SiSn in Pnnm, (010) surface, 12.7 Å film, hydrogen-capped by LAK -> calculated band gap Eg 1.41 eV
HfWSi₂C₄ (112̄0) in P3m1, slab thickness = 8.0 Å by HSE06 -> calculated band gap Eg 0.44 eV
Sr₂AgCuAs₂ in Amm2 by HSE06 -> calculated band gap Eg 0.57 eV
MgHfBi, (100) film, about 11 Å thick ({110} on the underlying tetragonal axes), with Al for the outermost Mg by HISS -> calculated band gap Eg 0.00 eV
Ta2Rh3 in Fdd2, (010) surface, 9.8 Å film by HSE12s -> calculated band gap Eg 0.00 eV
La₃PSe₂ (010) in C2/m, slab thickness = 19.1 Å by r2SCAN -> calculated band gap Eg 0.00 eV
AuAlS₂ (010) in P2/c, slab thickness = 10.6 Å by r2SCAN -> calculated band gap Eg 1.80 eV
BiF₂Cl (001) in Cmcm, slab thickness = 7.2 Å by vdW-DF3-opt1 -> calculated band gap Eg 3.35 eV
MgLa₂Zn (110) in P4/mmm, slab thickness = 8.0 Å by r2SCAN -> calculated band gap Eg 0.00 eV
ScHfN in P3m1, (11-20) surface, 6.4 Å film by HSE06 -> calculated band gap Eg 0.00 eV
SrMgAu₂Ga₂ in C2/m by BEEF-vdW -> calculated band gap Eg 0.00 eV
HfTe₂ in R3̄m by HSE06+D3(BJ) -> calculated band gap Eg 0.00 eV
Sc₅MoN₆ (010) in C2/m, slab thickness = 9.3 Å by HSE06 -> calculated band gap Eg 0.00 eV
YNi₂Cu₄ (101) in I4/mmm, slab thickness = 7.6 Å by HSE06 -> calculated band gap Eg 0.00 eV
Ba₂PtNi (112̄0) in R3m, slab thickness = 4.3 Å by HSE06 -> calculated band gap Eg 0.00 eV
Sc₅Zn₄Al in P4/mmm by vdW-DF3-opt2 -> calculated band gap Eg 0.00 eV
Ni₂Se₃ (101̄1) in R3̄c, slab thickness = 7.5 Å by PBEsol -> calculated band gap Eg 0.00 eV
IrPt₂B₂ in C2/m by WC -> calculated band gap Eg 0.00 eV
InBiTe₂ in R3̄m by HSE06 -> calculated band gap Eg 0.00 eV
Ca₂N₂I in C2/c by HSE06 -> calculated band gap Eg 0.00 eV
Mg₆PtAg₂ in P3̄m1 by WC -> calculated band gap Eg 0.00 eV
BaTlSb in P6₃mc by HISS+SOC -> calculated band gap Eg 0.89 eV
Ag₅PdAl₉ in R3 by HSE06 -> calculated band gap Eg 0.00 eV
ZnLaSn in I4/mmm by SOGGA11 -> calculated band gap Eg 0.00 eV
LuAgSn, film with its surfaces parallel to the (101̄0) planes, thickness of about 8 Å, with substitution of the outermost Ag by Cu by HSE06 -> calculated band gap Eg 0.00 eV
Ca₆HfSe₅S₃ in Fmm2 by evGW0@r²SCAN -> calculated band gap Eg 3.70 eV
MgIr₂Sn₂ in P3̄m1 by TM -> calculated band gap Eg 0.00 eV
Ba₃Au₄Cu₂ (010) in C2/m, slab thickness = 9.2 Å by HSE06 -> calculated band gap Eg 0.00 eV
Pd₆NiAl₂ (010) in Fmmm, slab thickness = 10.3 Å by r2SCAN -> calculated band gap Eg 0.00 eV
Cu₂Al₂S₃Te in C2 by DD-RSH-CAM -> calculated band gap Eg 2.77 eV
Mg6In8Ga in R-3 by HSE12 -> calculated band gap Eg 0.00 eV
Cs₄AsP₅ in Cm by evGW0@r²SCAN -> calculated band gap Eg 2.07 eV